{"formula": "low-density amorphous structure of InGaZnO₄ at 5.24 grams per cubic centimetre", "case": "O atom (neighbours Zn at 1.94 Å (which has 4 O), Zn at 1.96 Å (4 O), In at 2.00 Å (4 O); 3.72 Å from the defect) at an O vacancy (charge 0; the missing O was bonded to 1 In, 1 Ga and 1 Zn; nearest metals Zn at 1.7 Å, In at 1.7 Å, Ga at 2.8 Å, In at 3.1 Å and Ga at 3.3 Å)", "xc": "LAK with a full core hole on r2SCAN geometries", "remark": "such values missed their lab check; a learned potential made the glass", "shift of the onset of the O K-edge absorption (relative to the same atom without the defect) [eV]": -0.65, "shift of the centroid of the O K-edge absorption (relative to the same atom without the defect) [eV]": 0.18}
{"formula": "amorphous multicomponent oxide with In, Ga and Zn cations in a mole ratio of 1:1:4", "case": "O atom (of a hydroxyl; neighbours Zn at 2.01 Å (which has 4 O), Zn at 2.12 Å (4 O), In at 2.14 Å (5 O); H at 1.011 Å; 1.01 Å from the defect) at interstitial H (charge +1; as a hydroxyl; nearest metals Zn at 2.3 Å, Zn at 2.4 Å, Zn at 2.4 Å, In at 2.5 Å and Zn at 2.6 Å)", "xc": "r2SCAN with half a core hole", "remark": "such values missed their lab check; a learned potential made the glass; includes a lasting rearrangement of the glass", "shift of the onset of the O K-edge absorption (relative to the same atom without the defect) [eV]": 1.67, "shift of the centroid of the O K-edge absorption (relative to the same atom without the defect) [eV]": 1.86}
{"formula": "In₂O₃ (amorphous)", "case": "O atom (neighbours In at 2.06 Å (which has 4 O), In at 2.21 Å (4 O), In at 2.24 Å (5 O); 2.84 Å from the defect) at an O vacancy (charge 0; the missing O was bonded to 3 In; nearest metals In at 1.7 Å, In at 2.0 Å, In at 2.6 Å, In at 3.8 Å and In at 3.8 Å)", "xc": "r2SCAN with half a core hole", "remark": "such values missed their lab check; a learned potential made the glass; it may ionize in a larger cell", "shift of the onset of the O K-edge absorption (relative to the same atom without the defect) [eV]": -0.89, "shift of the centroid of the O K-edge absorption (relative to the same atom without the defect) [eV]": -0.17}
{"formula": "amorphous multicomponent oxide with In, Ga and Zn cations in a mole ratio of 3:1:2", "case": "O atom (neighbours Zn at 2.07 Å (which has 4 O), In at 2.15 Å (5 O), In at 2.20 Å (5 O), In at 2.25 Å (5 O); 3.34 Å from the defect) at an O vacancy (charge +2; the missing O was bonded to 3 In and 1 Zn; nearest metals Zn at 1.9 Å, In at 1.9 Å, In at 2.6 Å, In at 2.9 Å and In at 3.0 Å)", "xc": "r2SCAN with half a core hole", "remark": "such values missed their lab check; a learned potential made the glass", "shift of the onset of the O K-edge absorption (relative to the same atom without the defect) [eV]": 0.64, "shift of the centroid of the O K-edge absorption (relative to the same atom without the defect) [eV]": -0.30}
{"formula": "amorphous multicomponent oxide with In, Ga and Zn cations in a mole ratio of 4:1:1", "case": "O atom (neighbours Ga at 1.96 Å (which has 4 O), In at 2.11 Å (5 O), In at 2.16 Å (5 O), In at 2.65 Å (6 O); 1.96 Å from the defect) at an O vacancy (charge +2; the missing O was bonded to 3 In and 1 Ga; nearest metals In at 2.2 Å, In at 2.3 Å, In at 2.4 Å, Ga at 2.4 Å and In at 3.1 Å)", "xc": "r2SCAN with half a core hole", "remark": "such values missed their lab check; a learned potential made the glass", "shift of the onset of the O K-edge absorption (relative to the same atom without the defect) [eV]": -0.68, "shift of the centroid of the O K-edge absorption (relative to the same atom without the defect) [eV]": -0.60}
{"formula": "amorphous multicomponent oxide with In, Ga and Zn cations in a mole ratio of 1:3:6", "case": "O atom (neighbours Ga at 1.76 Å (which has 3 O), In at 2.08 Å (5 O), Zn at 2.11 Å (4 O); 3.23 Å from the defect) at an O vacancy (charge +2; the missing O was bonded to 2 Ga and 2 Zn; nearest metals Zn at 2.4 Å, Ga at 2.4 Å, Zn at 2.5 Å, Ga at 3.0 Å and Zn at 3.1 Å)", "xc": "r2SCAN with half a core hole", "remark": "such values missed their lab check; a learned potential made the glass", "shift of the onset of the O K-edge absorption (relative to the same atom without the defect) [eV]": -0.26, "shift of the centroid of the O K-edge absorption (relative to the same atom without the defect) [eV]": -0.10}
{"formula": "amorphous multicomponent oxide with In, Ga and Zn cations in a mole ratio of 1:3:2", "case": "O atom (of a hydroxyl; neighbours Ga at 1.99 Å (which has 5 O), Ga at 2.00 Å (4 O), In at 2.44 Å (6 O); H at 0.970 Å; 0.97 Å from the defect) at interstitial H (charge +1; as a hydroxyl; nearest metals Ga at 2.5 Å, Ga at 2.6 Å, In at 2.9 Å, In at 3.3 Å and Zn at 3.5 Å)", "xc": "r2SCAN with a full core hole", "remark": "such values missed their lab check; a learned potential made the glass", "shift of the onset of the O K-edge absorption (relative to the same atom without the defect) [eV]": 1.88, "shift of the centroid of the O K-edge absorption (relative to the same atom without the defect) [eV]": 0.72}
{"formula": "amorphous multicomponent oxide with In, Ga and Zn cations in a mole ratio of 2:1:1", "case": "O atom (neighbours Zn at 1.99 Å (which has 4 O), In at 2.08 Å (5 O), In at 2.08 Å (5 O); 2.75 Å from the defect) at an O vacancy (charge 0; the missing O was bonded to 1 In and 2 Ga; nearest metals Ga at 1.6 Å, Ga at 1.6 Å, In at 2.1 Å, Zn at 3.2 Å and In at 3.2 Å)", "xc": "r2SCAN with a full core hole", "remark": "such values missed their lab check; a learned potential made the glass", "shift of the onset of the O K-edge absorption (relative to the same atom without the defect) [eV]": -0.40, "shift of the centroid of the O K-edge absorption (relative to the same atom without the defect) [eV]": -0.20}
{"formula": "amorphous Ga2O3", "case": "O atom (neighbours Ga at 1.87 Å (which has 4 O), Ga at 1.90 Å (4 O), Ga at 1.92 Å (4 O); 2.81 Å from the defect) at an O vacancy (charge 0; the missing O was bonded to 3 Ga; nearest metals Ga at 1.5 Å, Ga at 1.6 Å, Ga at 2.2 Å, Ga at 3.4 Å and Ga at 3.5 Å)", "xc": "r2SCAN with a full core hole", "remark": "such values missed their lab check; a learned potential made the glass", "shift of the onset of the O K-edge absorption (relative to the same atom without the defect) [eV]": 0.14, "shift of the centroid of the O K-edge absorption (relative to the same atom without the defect) [eV]": -0.02}
{"formula": "amorphous multicomponent oxide with In, Ga and Zn cations in a mole ratio of 5:1:3", "case": "hydroxyl's O at interstitial H (charge +1)", "xc": "LAK with a full core hole on r2SCAN geometries", "remark": "such values missed their lab check; a learned potential made the glass; some sites aren't minima in HSE06; some sites include a lasting rearrangement of the glass", "shift of the onset of the O K-edge absorption (relative to the same atom without the defect, mean over 16 sites) [eV]": 1.94, "shift of the onset of the O K-edge absorption (relative to the same atom without the defect, lowest of 16 sites) [eV]": 1.47, "shift of the onset of the O K-edge absorption (relative to the same atom without the defect, highest of 16 sites) [eV]": 2.38, "scatter (1σ) of the shift of the onset of the O K-edge absorption (over 16 sites) [eV]": 0.30, "shift of the onset of the O K-edge absorption (relative to the same atom without the defect, mean over the 6 sites where it's bonded to 2 In and 1 Zn) [eV]": 2.04, "shift of the onset of the O K-edge absorption (relative to the same atom without the defect, mean over the 5 sites where it's bonded to 3 In) [eV]": 1.83}
{"formula": "amorphous In-Ga-Zn oxide (In:Ga:Zn = 3:1:1)", "case": "O atom (of a hydroxyl; neighbours In at 2.12 Å (which has 5 O), In at 2.31 Å (6 O); H at 0.979 Å; 0.98 Å from the defect) at interstitial H (charge +1; as a hydroxyl; nearest metals In at 2.5 Å, Ga at 2.6 Å, In at 2.7 Å, In at 2.7 Å and In at 2.8 Å)", "xc": "r2SCAN with half a core hole", "remark": "such values missed their lab check; a learned potential made the glass", "shift of the onset of the O K-edge absorption (relative to the same atom without the defect) [eV]": 2.20, "shift of the centroid of the O K-edge absorption (relative to the same atom without the defect) [eV]": 1.55}
{"formula": "a-InZnO (In:Zn = 1:3)", "case": "O atom (neighbours Zn at 1.93 Å (which has 4 O), Zn at 1.94 Å (4 O), Zn at 1.97 Å (4 O), Zn at 1.97 Å (4 O); 2.82 Å from the defect) at an O vacancy (charge 0; the missing O was bonded to 1 In and 3 Zn; nearest metals Zn at 1.7 Å, In at 1.9 Å, Zn at 2.1 Å, Zn at 2.4 Å and Zn at 3.2 Å)", "xc": "LAK with a full core hole on r2SCAN geometries", "remark": "such values missed their lab check; a learned potential made the glass; it may ionize in a larger cell", "shift of the onset of the O K-edge absorption (relative to the same atom without the defect) [eV]": -0.09, "shift of the centroid of the O K-edge absorption (relative to the same atom without the defect) [eV]": 0.07}
{"formula": "amorphous multicomponent oxide with In, Ga and Zn cations in a mole ratio of 2:2:1", "case": "O atom (of a hydroxyl; neighbours Ga at 1.83 Å (which has 4 O), In at 2.16 Å (6 O); H at 1.004 Å; 1.0 Å from the defect) at interstitial H (charge +1; as a hydroxyl; nearest metals Ga at 2.3 Å, Ga at 2.5 Å, Ga at 2.6 Å, In at 2.7 Å and In at 3.5 Å)", "xc": "r2SCAN with half a core hole", "remark": "such values missed their lab check; a learned potential made the glass; includes a lasting rearrangement of the glass", "shift of the onset of the O K-edge absorption (relative to the same atom without the defect) [eV]": 1.34, "shift of the centroid of the O K-edge absorption (relative to the same atom without the defect) [eV]": 1.61}